- ordered InTe$_{0.5}$Se$_{0.5}$ [No. 187], +3% biaxial strain in the (0001) plane: r2SCAN+D3(BJ) a-axis lattice constant 4.297 angstrom, length of lattice vector c 34.00 angstrom, ρ 5.329 g/cm^3, mean nearest-neighbor separation 2.764 angstrom, shortest Te–X distance (X in the first shell) 2.840 angstrom, longest Te bond length in the first coordination shell 2.841 angstrom